DFT results

When trigonal P2Se in P-3m1 is calculated with DFT-r2SCAN, the D(E) averaged from about 0.2 eV below to about 0.2 eV above EF is 0.071 states/eV per atom. We ran DFT-r2SCAN on tetragonal Rb2NaNbO4 in I-42m and found that its average volume per atom is 20.9 Å3/atom. We ran DFT-r2SCAN on orthorhombic CaVCrB6 in Imm2 (+0.8% biaxial strain in the (001) plane) and found that its a-axis lattice constant is 3.077 Å, its cell length b is 6.740 Å, its lattice parameter c is 8.242 Å, its crystal density is 4.038 g/cm3, its nearest-neighbor distance averaged over all atoms is 1.964 Å and its minimum distance from V to its nearest neighbors is 2.164 Å. When GeSn11 in P31m is calculated with GFN1-xTB (tight binding), the average volume per atom is 33.2 Å3/atom.